Simulation summary

[HISS] monoclinic TeSe2 [C2], ultrathin sheet, 3-layer slab: CBM depth below vacuum = 3.63 eV
[r²SCAN] orthorhombic ZrCuGa [Pnma]: electronic DOS in a window of about ±0.4 eV centered on the Fermi energy = 0.649 states/eV per atom
[MGGAC] hexagonal barium monoaluminate [P6322], point defect Br_{O} (5-fold site), 12.5% Br substitution: total magnetic moment per cell = 0.996 Bohr magnetons, highest spin moment of any atom = 0.133 Bohr magnetons
[GGA-PBEsol] cubic Ir7Cu [Fm-3m]: electronic DOS in a window of about ±0.4 eV centered on the Fermi energy = 1.184 states/eV per atom